[PET-OMat-S (machine-learned potential)] Y4NiPd3Si2 in Cm: average volume per atom = 19.8 A^3/atom
[LDA] Ge13Si in R3: theoretical HOMO-LUMO gap = 0.095 eV
[LDA] TiPtGa(11-20) surface in P63/mmc, thickness t = 4.4 Å: N(E) within ~0.2 eV of EF = 1.023 states/eV per atom
[HSEsol] Rh2ZnGe in P4/mmm, (110) surface, 4.2 Å film: theoretical band gap = 0.00 eV